DFT results

trigonal MnS2O6F2 (P-3), neutral fluorine vacancy, 33-atom supercell, elemental reference states by r2SCAN (remark: doubtful: it includes the strain energy of another functional's geometry) -> formation energy 3.5 eV
triclinic Zn4HgSeTe4 (P1) by evGW0@r2SCAN -> calculated band gap 1.8 eV
KNaRu2O6 (C2/c) by BEEF-vdW (remark: not the ground state; doubtful: it includes the strain energy of another functional's geometry) -> formation energy -1.2 eV/atom
orthorhombic Y2RhPt5 (Pbam), neutral platinum on the yttrium site, simulation box of 32 atoms by r2SCAN -> mean outward shift of the defect site's first shell of neighbours -0.074 Å, largest shift of a host atom 0.120 Å
tetragonal Zr3Te(110) slab (P4/mmm), film 7.8 angstroms in thickness by HSE06 -> work function 3.7 eV
triclinic Ti5TaC5 (P-1), neutral oxygen interstitial, 33-atom supercell, elemental reference states by HSE06 (remark: doubtful: it includes the strain energy of another functional's geometry) -> formation energy -5.4 eV
monoclinic Ag7AuAlGeSb (Cm) by r2SCAN -> bulk modulus 96 GPa
Pd4Cu3Ga2, (10-10) film, about 7 Å thick (on the ordered crystal's own axes) by HISS -> work function 4.4 eV